{"formula": "α-cristobalite SiO₂(101) surface with a single-silanol density of 4.9 nm⁻²", "case": "reaction O-SiMe2(NMe2)* + O3 → O-SiMe2(NMeCH2-OOOH)* (oxidant's insertion; following O-H* + SiMe2(NMe2)2 → O-SiMe2(NMe2)* + HNMe2; the grafted Si is bonded to one O of the surface), 1.63 nm² surface cell", "xc": "r2SCAN+rVV10", "remark": "the surface has already gained unpaired spins", "zero-point correction to the activation barrier (from the adsorbed state) [eV]": -0.08, "zero-point correction to the adsorption energy before reaction [eV]": 0.00}
{"formula": "Si(111) covered by 1 ML H (one per top Si atom)", "case": "etch step (*Si)SiH(OH)2 + H2O(g) → *SiH + SiH(OH)3(g) (H2O breaking the last Si-Si back bond), 1.15 nm² surface cell", "xc": "r2SCAN+rVV10", "zero-point correction to the activation barrier (from the adsorbed state) [eV]": -0.03, "zero-point correction to the transition-state energy (relative to the separated reactants) [eV]": 0.07, "zero-point correction to the adsorption energy before reaction [eV]": 0.1, "zero-point correction to the reaction energy (from the separated reactants to the separated products) [eV]": -0.01}
{"formula": "dimer-reconstructed (100) face of Si₀.₅Ge₀.₅ with OH bound to each dimer's silicon atom and H to its germanium partner, alternating sides along the row", "case": "etch step (*Ge)2(*GeH)Si(OH) + HCl(g) → (*Ge)2(*GeH)SiCl + H2O(g) (HCl replacing OH), Si center, neighbors before reaction O (1.66 Å), Ge (2.39 Å), Ge (2.39 Å) and Ge (2.46 Å), scission of the 1.66 Å bond, 1.22 nm² cell", "xc": "r2SCAN+rVV10", "remark": "one random arrangement of the alloy", "zero-point correction to the activation barrier (from the adsorbed state) [eV]": 0.07, "zero-point correction to the transition-state energy (relative to the separated reactants) [eV]": 0.14, "zero-point correction to the adsorption energy before reaction [eV]": 0.06, "zero-point correction to the reaction energy (from the separated reactants to the separated products) [eV]": 0.06}